Q: What does PBE+D3(BJ) give for an atomically thin sheet of NbWS₄ (space group Cm, No. 8) (2 layers)?
A: The work function is 5.89 eV.